The band of the C-H stretch of CH2 bonded to C and N (the higher in wavenumber of 2 such; one mode per cell) at the reacting site after the step O-H* + SiMe3(NEt2) → O-SiMe2(NEt2)* + CH4 on α-cristobalite SiO2(101) with a single-silanol density of 4.9 nm⁻² (simulation cell of 1.6 nm²) was studied in r2SCAN+rVV10 (remark: not checked against measurements; the product may have lower forms), where its infrared intensity (per cell, field normal to the surface) equals 1.0 km/mol.